Q: What does DFT-LDA give for La2Bi2O4SeS [#6] (remark: doubtful)?
A: The direction-averaged hole mass m_h (harmonic mean) is 0.841 m_e.

Q: What does GW (G0W0@r2SCAN) give for Sc2CuAgSn2S6 [#8] (uniaxial strain ∥ [100]: +2%)?
A: The calculated E_g is 1.6 eV.

Task: estimate the r2SCAN+SOC result for Y4HfZrN6 [C2/m] (-1.2% biaxial strain in the (001) plane).
Answer: atomic volume 13 Å^3/atom

Q: What does PET-OMAD-S (machine-learned potential) give for Mg3Hf5ZrN3 [#8]?
A: The atomic volume is 17 Å^3/atom.

Task: estimate the TASK result for Ba3BN3 [#123].
Answer: electron effective mass m* 0.47 m_e

Task: estimate the DFT (PBEsol) result for AuPdAgIn [#47] (remark: without LO-TO splitting).
Answer: top zone-centre optical mode 170 cm⁻¹

Task: estimate the DFT (PBEsol) result for Ta4GeSn3 [Cmmm].
Answer: calculated E_g 0.0 eV

Task: estimate the LDA+U result for CdMgZnSSe2 [Cc] (-1.5% uniaxial strain along [010]).
Answer: calculated E_g 1.5 eV